First-principles data

Task: estimate the PBEsol+U result for PbSrTi₂O₆ [No. 25] (remark: doubtful).
Answer: me* 1.06 m_e

Task: estimate the DFT (PBEsol) result for MnPt4Ni3 [P4mm].
Answer: E_form -0.1 eV per atom

Q: What does DFT-LDA give for NbWS2Se2 [P-6m2] (remark: doubtful: it includes the strain energy of another functional's geometry)?
A: The E_form is -1.0 eV per atom.

Q: What does PET-MAD-S 1.6 (machine-learned potential) give for L10 NiZn [No. 123]?
A: The lowest zone-centre optic mode frequency (negative when imaginary) is 227.4 cm⁻¹.

Task: estimate the SevenNet-l3i5 (machine-learned potential) result for CoNi3Ge2Si2 [Pm] (+1.5% biaxial strain in the (001) plane).
Answer: total energy per atom referenced to zero strain 2.823 meV per atom and average in-plane stress (σxx + σyy)/2 (tensile > 0) 2.333 GPa

Q: What does SevenNet-0 (machine-learned potential) give for HfTaCrN3 [Imm2]?
A: The atomic volume is 11 Å³ per atom.

Q: What does MACE-MPA-0 (machine-learned potential) give for ZnCuRh₄O₈ [No. 216]?
A: The lowest zone-centre optic mode frequency (negative when imaginary) is 113.1 cm⁻¹.

Task: estimate the r2SCAN meta-GGA result for ErNbC₂ [No. 166].
Answer: total magnetic moment per atom 0.7 Bohr magnetons per atom